Calculated properties

| Compound | Symmetry | Case | Functional | Remark | Result |
|---|---|---|---|---|---|
| θ-Al2O3 | C2/m | Zn migration by the interstitial mechanism, path: the lowest for long-range travel along one line, charge +2 | r2SCAN meta-GGA | a rival form or path lies close; it may have changed its form; not checked against measurements | activation energy for migration under -2% biaxial strain in the (001) plane 1.501 eV |
| N_O defect near the interface of SiO2 with the polar faces of Al0.25Ga0.75N | - | 5.6 Å into the amorphous SiO2 from interface 1, the metal face, (0001), of Al0.25Ga0.75N against SiO2, at a site bonded to 2 Si | r2SCAN meta-GGA | one site in one model; one charge is only metastable; the same calculation in HSE06 missed its lab check | E(+1/0) − EV, with EV of Al0.25Ga0.75N -0.15 eV |
| TiN(111) terminated by a full monolayer of NH on the next-layer N sites | - | band of the Mo-N stretch of N bonded to Mo and three Ti (mixed with the symmetric Ti-N stretch of N bonded to Mo and three Ti; one mode per cell) at the reacting site after the step N-H* + MoO2Cl2 → N-MoO2Cl* + HCl, 0.9 nm² cell | DFT (PBEsol) | such values missed their lab check in r2SCAN+rVV10; an idealized termination; the product may have lower forms | harmonic frequency ω 801 cm-1 |
| the aqueous cleavage of the Si-O bond of SiH(SiH3)2-OH (a cluster model of silicon) by acid hydrolysis with H3O⁺ | - | 3 further explicit waters, etchant at 1 mol/L, associative path | DLPNO-CCSD(T)/CBS//B3LYP-D4 plus ωB97M-V/SMD solvation | this method missed its lab check; probably too high, as the hydronium must stay beside the bond | ΔG‡ at 25 °C (maximum rise in G from the reactants or any prior minimum) 62.0 kJ/mol; lg(k/s⁻¹) per bond from Eyring theory at 25 °C and c(etchant) = 1 mol/L 1.9 |
| α-cristobalite SiO2(101) slab bearing 4.9 single silanols (≡Si-OH) per square nanometer of surface | - | band of the O-H stretch of hydrogen-bonded OH bonded to Si (one mode per cell) at the reacting site after the step O-MoOCl3* + H2O → O-MoOCl2(OH)* + HCl (earlier: MoOCl4 binds at O-H and loses Cl as HCl), 1.6 nm² cell | DFT (PBEsol) | not checked against measurements; the product may have lower forms | IR band intensity per simulation cell (electric field along the surface normal) 340 km/mol |
| amorphous In-Ga-Zn oxide (In:Ga:Zn = 2:1:3) | - | O atom (bonded to 1 In, 1 Ga and 2 Zn; to 1 In, 1 Ga and 1 Zn without the defect; 2.81 Å from the defect) at an O vacancy holding one H (charge -1; as H on metal; the missing O was bonded to 2 In, 1 Ga and 1 Zn; nearest metals In at 1.8 Å, In at 2.2 Å, Ga at 2.4 Å, Zn at 2.8 Å and Zn at 3.4 Å) | LAK on r²SCAN geometries | such values missed their lab check; a learned potential made the glass; it may ionize in a larger cell; metals trap two of the electrons, and in HSE06 such forms are almost never as stable as charge +1; includes a lasting rearrangement of the glass | ¹⁷O quadrupolar coupling constant C_Q 3.74 MHz |
| F-modified Ge(100) (9.4 F atoms/nm² added to the clean p(2×2) buckled-dimer surface) | - | recoil ejection of GeF from the surface, kick along the outward normal to the group GeF as a whole, which has 2 Ge-Ge and 2 Ge-F bonds to the surface and whose Ge lies 1.73 Å below the highest atom, 1.28 nm² cell at 0 K | r2SCAN meta-GGA | Bader's method divides the host's own bonds unreliably | net Bader charge of the kicked germanium atom prior to recoil 1.29 e; mean partial charge from Bader analysis on the germanium attached to it before momentum transfer 0.01 e |
| the transition state for diffusion of F into the Sc-terminated ScSi(010) surface | - | axes c < a < b, the most weakly bound atom of an adsorbed layer of 5.2 F atoms/nm² (3 per cell), with the others left on the surface, between its most stable site on the surface and that up to 2.15 Å deep | rev-vdW-DF2 | the saddle leads to a state with another adatom moved | lower of the two F vibrational frequencies perpendicular to the path (host atoms fixed) 257 cm-1; F vibrational frequency (higher of two transverse modes, frozen lattice) 389 cm-1 |
| 4H-SiC | - | Si on the C site next to Si-site Ti, 4H polytype, charge +1, spin 1/2, on the quasi-cubic site of C and the quasi-cubic site of Si, about C3v symmetry, nucleus: Ti with 4 C at 1.97 to 2.16 Å and 4 Si at 2.49 to 2.57 Å, part of the defect, 2.49 Å from the atom with the most spin | PBEsol on HSE06 geometries | - | net spin within the atom's Voronoi cell 0.163 electrons |
| 4-atom zinc cluster on the (111) surface of iridium | - | unreacted with the surface | RPBE | the same calculation in r2SCAN+rVV10 missed its lab check; a larger cell may hold a lower, longer shape | E_upright/heaped − E_flat 0.74 eV |
| ZnTe (F-43m) with Cl on 1.56% of the Te sites (2.8×10²⁰ cm⁻³) | - | periodic array of neutral dopants, at the undoped r2SCAN+rVV10 lattice, no spin-orbit coupling | LAK on r²SCAN geometries | not checked against measurements; the band is ill-defined at some k-points | carrier group velocity at the Fermi surface divided by that of the pristine host band, corrected for the array's zone folding 0.99; unfolded spectral weight at the Fermi level 96 %; Cl character of the band at the Fermi surface 1.0 %; pre-doping band weight on the replaced atom at EF 0.7 % |
| gaseous PCl2(hmds) | - | name: (bis(trimethylsilyl)amino)dichlorophosphine | ωB97X-D3(BJ) | - | Hirshfeld charge q(P) 0.25 e; Hirshfeld atomic charge of each Cl -0.12 e; net Hirshfeld charge on the bis(trimethylsilyl)amide (HMDS) ligand -0.04 e |
| Si(110), with one H on each top Si atom | - | etch step (*Si)(*SiH)2SiH + F(g) → (*Si)(*SiH)2Si• + HF(g) (F• taking H), 1.25 nm² cell | HSE06-D3(BJ)//r²SCAN+rVV10 | not checked against measurements | ΔE (separated reactants → separated products) -2.50 eV; energy of the adsorbed products relative to the separated reactants -2.68 eV; desorption energy of the gas-phase product 0.18 eV |
| amorphous In-Zn oxide (In:Zn = 1:5) | - | Zn atom (bonded to 5 O; 3.80 Å from the defect) at interstitial H (charge -1; as H on metal; nearest metals Zn at 1.6 Å, Zn at 1.7 Å, Zn at 2.9 Å, Zn at 3.2 Å and Zn at 3.2 Å) | r2SCAN meta-GGA | such values missed their lab check; a learned potential made the glass; usually not the lowest form at this charge; includes a lasting rearrangement of the glass | QCC C_Q for Zn-67 27.2 MHz; EFG asymmetry parameter η 0.20 |
| the reaction chd* → cyclo[CH2CHCHCHCHCH]* + H* on Rh(111) precovered with 7.9 CO per nm² | - | 1.01 nm² cell, chd: 1,3-cyclohexadiene | harmonic transition-state theory on RPBE//rev-vdW-DF2 | any barrier to entering the layer is left out | log₁₀ of the reaction probability per gas-surface collision at 300 °C, without blocking by the layer -17.8 |
| reaction Mo(CH2CHCH2)Cp(CO)* → Mo(CH2CHCH2)(CO)* + (Cp)* on Mo(321) | - | - | harmonic transition-state theory on rev-vdW-DF2 | this method missed its lab check on barriers; an adsorbate's ring lies on the surface, and has nearly left its metal; the saddle is mainly another motion than the bond's breaking | log10 kf(200 °C) in s⁻¹ 10.7; log10 kf(300 °C) in s⁻¹ 11.0; log10 kf(400 °C) in s⁻¹ 11.3 |
| perovskite KTaO3 with 4 Nb for Ta in 8 formula units | - | one quasi-random cell, stress-free, space group Cc, pseudocubic axes a ≤ b ≤ c | DFT (PBEsol) | not checked against measurements | length of lattice vector a 3.993 Å; b 3.995 Å; c 3.995 Å; volume per formula unit 63.71 Å^3; average M–X–M angle between connected octahedra 174.9 deg |
| a free-standing (100) film of 6 cation layers cut from rutile (P42/mnm) GeO2 | - | 2×2 cell, with 5 H2O taken up on each face per 51 Å² cell | r²SCAN+rVV10 | not checked against measurements | effective CN in cation plane 1, numbered from the surface inward and averaged over both faces 5.9; effective CN in cation plane 2, numbered from the surface inward and averaged over both faces 6.0; effective CN in cation plane 3, numbered from the surface inward and averaged over both faces 6.0 |
| HCOOH(ads) → CHOH(ads) + O(ads) on Ru(0001) at an O precoverage of 5.9 nm⁻² | - | 1.02 nm² cell | harmonic transition-state theory on rev-vdW-DF2 | this method missed its lab check on clean surfaces' barriers; the barrier may be too high, as the path starts above the reactants' lowest state; any barrier to entering the layer is left out | log₁₀ of the reaction probability per gas-surface collision at 300 °C, without blocking by the layer -6.4 |
| Cl_O defect in a-In-Ga-Zn-O with a cation ratio of In:Ga:Zn = 4:2:3 | - | charge +1, as a chloride ion, with Cl bonded to Ga at 2.29 Å, Zn at 2.48 Å, Zn at 2.64 Å, In at 2.73 Å | r2SCAN meta-GGA | a learned potential made the glass | highest harmonic LVM wavenumber of the defect in a rigid host 271 cm-1; Bader charge q_Bader of that Cl -0.63 e |
| reaction SiH2Cl2* → SiHCl2* + H* on Si-terminated PtSi(011) (axes b < a < c) precovered with 4.4 PF3 per nm² | - | 1.58 nm² cell | harmonic transition-state theory on rev-vdW-DF2 | this method missed its lab check on clean surfaces' barriers; the layer has a lower arrangement that the search missed; the barrier may be too high, as the path starts above the reactants' lowest state; the layer rearranges into a higher form than its reference, and a lower one may exist; the search may have missed a lower arrangement of the layer | log10 kf(200 °C) in s⁻¹ 2.6; log10 kf(300 °C) in s⁻¹ 4.1; log10 kf(400 °C) in s⁻¹ 5.2; log₁₀ of the reaction probability per gas-surface collision at 300 °C, without blocking by the layer -9.8 |
| H out-diffusion at the Mo/Si-terminated (110) face of tetragonal MoSi2 | - | 1.9 H atoms/nm², from its most stable site up to 2.15 Å deep to that on the surface | rev-vdW-DF2 | not checked against measurements | overall activation barrier Ea (not ZPE-corrected) 0.21 eV; ZPE correction to the activation energy -0.03 eV; attempt frequency at 300 °C 9.5e+12 s⁻¹ |
| AlN | - | Al-site vanadium, charge -1, spin 3/2, about C1 symmetry, nucleus: Al with 4 N at 1.85 to 1.91 Å, 3.03 Å from the atom with the most spin, mean of 2 alike | DD-PBE0 on HSE06 geometries | - | quadrupole coupling constant CQ(²⁷Al) -2.02 MHz; net spin within the atom's Voronoi cell 0.005 electrons |
| formation of CH2CHCH* and H* from CH2CHCH2* on the Al/Rh-terminated RhAl(110) slab with Al(CH3) preadsorbed at a surface density of 4.0 nm⁻² | - | 1.01 nm² cell | optB88-vdW//rev-vdW-DF2 | not checked against measurements | energy change of the surface reaction, each species adsorbed on its own 0.59 eV |
| Mn_i in a-SiN:H ([H] = 20 at.%) | - | charge 0, mean over cells' lowest sites | r2SCAN meta-GGA | the glass is a bond-switching model; the guest binds to a flaw of the glass in some cells | QB(Mn) 1.33 e; total spin magnetic moment 5 μ_B |
| perovskite-type BaZrO3 with 2 Er on the Zr sublattice and 1 vacancy on the O sublattice per 8 formula units | - | lowest arrangement found, stress-free, space group Pmm2, pseudocubic axes a ≤ b ≤ c | DFT-LDA | not checked against measurements | length of lattice vector a 4.144 Å; b 4.167 Å; c 4.191 Å; volume per formula unit 72.37 Å^3; average M–X–M angle between connected octahedra 167.3 deg |
| TiO2(101) (anatase, clean surface) | - | ordered monolayer of the phosphonic acid C7H9O3P (R-PO(OH)2 → RPO3H* + H*, R = benzyl, H* on a surface anion) | rev-vdW-DF2 | not checked against measurements; a small difference, which magnifies errors; at one density or more, protons moved, so the layer isn't quite the equation's product | reaction energy per additional molecule as coverage goes from 2.58 to 3.45 nm⁻² (negative if favourable) -2.1 eV; reaction energy per additional molecule as coverage goes from 3.45 to 5.17 nm⁻² (negative if favourable) -0.9 eV |
| freestanding nanosheet of polar Pmn2_1-phase HfO2 with (010) faces and 6 cation layers | - | indexed on a 3.4 × 5.1 × 3.8 Å cell, with 1 H2O taken up on each face per 26 Å² cell | one-shot HSE06 on r²SCAN+rVV10 orbitals and geometries | not checked against measurements | energy with respect to the bulk monoclinic (P21/c) phase and isolated H2O at 0 K 244.3 meV per cation; energy of the parent bulk crystal relative to the bulk monoclinic (P21/c) phase 136.2 meV per cation |
| amorphous indium-gallium oxide (1:2 In:Ga) | - | In atom (bonded to 5 O; to 6 O without the defect; 2.05 Å from the defect) at an O vacancy (charge +2; the missing O was bonded to 1 In and 2 Ga; nearest metals In at 2.1 Å, Ga at 2.2 Å, Ga at 2.4 Å, Ga at 3.0 Å and Ga at 3.7 Å) | r2SCAN meta-GGA | not checked against measurements; a learned potential made the glass; includes a lasting rearrangement of the glass; without the cell's charged background, about 0.2 eV higher per unit of positive charge; with the core hole its sign may differ | initial-state In 1s core-level binding energy shift relative to the In average in the defect-free film 0.08 eV; defect-induced initial-state shift in the In 1s binding energy of the same atom 0.35 eV |
| InP(110) clean surface | - | neutral Si atom on P's site, 1.47 nm² cell | r²SCAN+rVV10 | this method missed its lab check | segregation energy from the 6th layer to the outermost layer, negative when segregation is favoured -0.43 eV; energy change on moving the atom from the sixth layer to the second layer -0.14 eV; ΔE_seg from layer 6 to layer 3, negative when the atom prefers layer 3 -0.07 eV; segregation energy from the sixth to the fourth atomic layer, negative if favourable -0.04 eV |
| In-Ga-Zn oxide (amorphous, 1:4:1 metal atomic ratio) | - | O atom (bonded to 2 In, 1 Ga and 1 Zn; 3.39 Å from the defect) at an O vacancy holding one H (charge +1; as H on metal; the missing O was bonded to 2 Ga; nearest metals Ga at 1.8 Å, Ga at 2.4 Å, Zn at 2.7 Å, Ga at 2.9 Å and Zn at 3.0 Å) | r2SCAN meta-GGA | not checked against measurements; a learned potential made the glass; without the cell's charged background, about 0.2 eV higher per unit of positive charge; with the core hole its sign may differ | initial-state O 1s core-level binding energy shift relative to the O average in the defect-free film -0.29 eV; defect-induced initial-state shift in the O 1s binding energy of the same atom 0.09 eV |
| the gas-phase protolysis Rh(EtCp)(CO)2 + HBr → RhBr(CO)2 + EtCpH | - | EtCpH: 1-ethylcyclopentadiene | ωB97X-D3(BJ) | - | r(Rh–C) of the reacting bond in the first reactant 2.22 Å; Mayer bond order of the reacting Rh-C bond in the first reactant 1.67; q_Hirshfeld(Rh) in the first reactant 0.21 e; reacting H-Br bond distance in reactant 2 1.42 Å; Mayer's bond order for the reacting hydrogen-bromine bond in the second-listed reactant 0.99 |